DFT results

Crystal & Case & Functional & Remark & Result \\
\hline
heavily Al-doped diamond (Fd-3m, doping concentration 5.5 × 10²¹ cm⁻³, 3.12% of C lattice sites) & neutral dopants in a periodic supercell, undoped r2SCAN lattice parameters, without SOC & TASK on r2SCAN geometries & the same calculation in HSE06 missed its lab check & optical mass m$_{opt}$ of the pristine host in the rigid-band approximation (RBA) at equivalent hole doping 0.499 m_0; unscreened free-carrier plasma energy from rigid emptying of the undoped host's valence bands to the same hole concentration 3.91 eV \\
GaP (F-43m) with Cd on 6.25% of the Ga sites (1.5×10²¹ cm⁻³) & periodic array of neutral dopants, at the undoped r2SCAN lattice, no spin-orbit coupling & r2SCAN meta-GGA & the same calculation in HSE06 missed its lab check & optical mass m$_{opt}$ of the pristine host in the rigid-band approximation (RBA) at equivalent hole doping 0.483 m_0; unscreened free-carrier plasma energy from rigid emptying of the undoped host's valence bands to the same hole concentration 2.10 eV \\
Sn-doped AlAs (F-43m, 6.8×10²⁰ cm⁻³, 3.12% of Al sites substituted) & neutral dopants in a periodic supercell, undoped r2SCAN lattice parameters, without SOC & TASK on r2SCAN geometries & the same calculation in HSE06 missed its lab check; dopant states pin the Fermi level, so the carrier count is an estimate & optical effective mass of the undoped host in the rigid-band approximation at the same electron concentration 0.326 m_0; unscreened ħω_p (undoped host, rigid bands, same electron concentration) 0.636 eV \\
Te-doped GaP (F-43m, 3.9×10²⁰ cm⁻³, 1.56% of P sites substituted) & neutral dopants in a periodic supercell, undoped r2SCAN lattice parameters, without SOC & r2SCAN meta-GGA & the same calculation in HSE06 missed its lab check & optical effective mass of the undoped host in the rigid-band approximation at the same electron concentration 0.396 m_0; unscreened ħω_p (undoped host, rigid bands, same electron concentration) 1.16 eV \\
α-Ga$_{2}$O$_{3}$ in space group R-3c with Ce on 1.56% of its Ga sites, N(Ce) = 6.5×10²⁰ cm⁻³ & neutral dopants in a periodic supercell, undoped r2SCAN lattice parameters, without SOC & r2SCAN meta-GGA & the same calculation in HSE06 missed its lab check; dopant states pin the Fermi level, so the carrier count is an estimate & optical effective mass of the undoped host in the rigid-band approximation at the same electron concentration 0.303 m_0; unscreened ħω_p (undoped host, rigid bands, same electron concentration) 0.858 eV \\
F-43m BAs with [Be_B] = 1.1×10²¹ cm⁻³ (3.12% of B sites) & neutral dopants in a periodic supercell, undoped r2SCAN lattice parameters, without SOC & HSE06 on r2SCAN geometries & this method missed its lab check & optical mass m$_{opt}$ of the pristine host in the rigid-band approximation (RBA) at equivalent hole doping 0.352 m_0; unscreened free-carrier plasma energy from rigid emptying of the undoped host's valence bands to the same hole concentration 2.11 eV \\